Simulation summary

## rutile tin dioxide, Sc incorporated on the Sn sublattice, charge +1, spin 1, about C2v symmetry, nucleus: Sn with 6 O at 2.00 to 2.18 Å, 2.18 Å from the atom with the most spin, mean of 2 alike
HSE results
remark: the isotropic part lacks core polarization
smallest-magnitude principal value of the ¹¹⁹Sn hyperfine tensor: 57.1 MHz
principal ¹¹⁹Sn hyperfine coupling constant of intermediate magnitude: 59.0 MHz
largest-magnitude principal value of the ¹¹⁹Sn hyperfine tensor: 65.2 MHz